First-principles data

| formula | system | functional | remark | result |
|---|---|---|---|---|
| a-HfO₂ slab with 6.7 surface OH per nm² | reaction [C4H9S]* + ZrCl4 → Cl* + [C4H9S]ZrCl3 at a full inhibitor layer of butanethiol (bound by BuSH + OH* → C4H9S* + H2O; 3.3 per nm²), 1.19 nm² cell | r2SCAN+rVV10 | not checked against measurements; in the adsorbed product the ligand only bridges to the surface; one patch of a glass that a learned potential made | ΔE_r for forming the adsorbed products from the non-interacting reactants -1.02 eV |
| bare TiN(100) | MoCl5 adsorbed on a full inhibitor layer of diethyl sulfide (bound by Et2S → C2H5S* + C2H5*; 2.2 per nm²), less one molecule per cell,, 1.78 nm² cell, gas at 10 Pa | transition-state theory on r2SCAN+rVV10 | not checked against measurements; its electronic state is in doubt; with estimated vibrations | log10 of the equilibrium site occupancy (fraction of sites) by the intact molecule at 400 °C, neglecting reactions 0.0 |